DFT results

At the PBEsol on HSE06 geometries level, the vacancy-lithium pair (V_N–Li_Al) in aluminum nitride AlN (charge -2, spin 1/2, about Cs symmetry, nucleus: N with 4 Al at 1.88 to 1.90 Å, 1.9 Å from the atom with the most spin) (remark: the sign means little, as η is near 1) shows a quadrupole coupling eQVzz/h of ¹⁴N of 0.11 MHz.

According to r²SCAN on HSE06 geometries, palladium on the silicon site (Pd_Si) in β-Si3N4 (charge 0, spin 1, about C1 symmetry, nucleus: N with 2 Si at 1.72 to 1.73 Å and 1 Pd at 1.98 Å, 1.98 Å from the atom with the most spin) (remark: the ground state is unsure; the sign means little, as η is near 1) has a quadrupole coupling eQVzz/h of ¹⁴N of 3.13 MHz.

According to r²SCAN on HSE06 geometries, the vacancy-nitrogen pair (V_B–N_B) in h-BN (at the measured lattice, charge 0, spin 1/2, about Cs symmetry, nucleus: N with 3 N at 1.23 to 1.39 Å, part of the defect, 3.92 Å from the atom with the most spin) has a quadrupole coupling eQVzz/h of ¹⁴N of 1.70 MHz and a net spin on the atom (in its Voronoi cell) of -0.003 electrons.

According to r²SCAN on HSE06 geometries, the tin-cadmium pair (Sn_Ga–Cd_Ga) in gallium nitride GaN (charge +1, spin 1/2, about Cs symmetry, nucleus: N with 3 Ga at 1.90 to 1.92 Å and 1 Cd at 2.13 Å, 3.57 Å from the atom with the most spin, mean of 2 alike) has a quadrupole coupling eQVzz/h of ¹⁴N of 0.73 MHz and a net spin on the atom (in its Voronoi cell) of 0.059 electrons.